Crystal  Symmetry  Case  Functional  Remark  Formation energy (E_F = E_g/2) [eV]
RuPSe  P2₁/c, monoclinic  vacancy on the Ru sublattice (V_Ru), in the growth that favours it most  r2SCAN with HSE06 band edges  further charges may be stable  2.51
antifluorite Na₂Se  -  Ca dopant on a Na site (Ca_Na), in the growth that favours it most  r2SCAN+rVV10 with HSE06 band edges  -  -0.54
InCdSbTe  R3m, rhombohedral  F dopant on a Te site (F_Te), in the growth that favours it most  r2SCAN+rVV10 with HSE06 band edges  -  1.23
ScYO₂Se  P2₁/m, monoclinic  Zr dopant on an Y site (Zr_Y), in the growth that favours it most  r2SCAN with HSE06 band edges  further charges may be stable  -0.24
In₄Bi₂S₉  P3̄c1, trigonal  Bi-on-In antisite (Bi_In), site 4d at 1/3 2/3 0.32, in the growth that favours it most  r2SCAN with HSE06 band edges  further charges may be stable  0.09
In₃AgP₂Te₂  P4̄m2, tetragonal  Mg dopant on an In site (Mg_In), site 1d at 0 0 0.5, in the growth that favours it most  r2SCAN+rVV10 with HSE06 band edges  -  0.51
IrPTe  Pbca, orthorhombic  N dopant on a P site (N_P), in the growth that favours it most  r2SCAN with HSE06 band edges  -  3.33
breyite (CaSiO3)  P-1  interstitial Ca, in the growth that favours it most  r2SCAN with HSE06 band edges  further charges may be stable  1.96